Calculated properties

r2SCAN meta-GGA predicts that Hf7 Ru1 (I4/mmm) has an energy of formation of -0.02 eV/atom.